Computed values

r²SCAN run on Ti4AlSnC2 [P-6m2] finished: mean Bader basin volume (Ti) = 10.0 Å³, mean Bader basin volume (Al) = 23.0 Å³, mean Bader basin volume (Sn) = 25.3 Å³, mean Bader basin volume (C) = 13.4 Å³
r²SCAN run on Ti3CrRh2 [Cmmm] finished: mean Bader basin volume (Ti) = 9.8 Å³, mean Bader basin volume (Cr) = 15.3 Å³, mean Bader basin volume (Rh) = 20.4 Å³
r²SCAN run on NaIF6 [R-3] finished: mean Bader basin volume (Na) = 8.3 Å³, mean Bader basin volume (I) = 11.9 Å³, mean Bader basin volume (F) = 17.5 Å³
r²SCAN run on La2Ni4Ga3 [Cmce] finished: mean Bader basin volume (La) = 20.5 Å³, mean Bader basin volume (Ni) = 15.2 Å³, mean Bader basin volume (Ga) = 16.3 Å³
r²SCAN run on Mg2Pd4Pt2P [I4/mmm] finished: mean Bader basin volume (Mg) = 6.0 Å³, mean Bader basin volume (Pd) = 19.1 Å³, mean Bader basin volume (Pt) = 22.8 Å³, mean Bader basin volume (P) = 10.0 Å³
r²SCAN run on Hf6Ni16Si7 [Fm-3m] finished: mean Bader basin volume (Hf) = 13.6 Å³, mean Bader basin volume (Ni) = 12.4 Å³, mean Bader basin volume (Si) = 12.0 Å³
r²SCAN+rVV10 run on Sr6PtAs2N [P2_1/c] finished: mean Bader basin volume (Sr) = 21.7 Å³, mean Bader basin volume (Pt) = 44.4 Å³, mean Bader basin volume (As) = 48.3 Å³, mean Bader basin volume (N) = 23.1 Å³
r²SCAN run on CsCl-type TaMo finished: mean Bader basin volume (Ta) = 15.5 Å³, mean Bader basin volume (Mo) = 17.8 Å³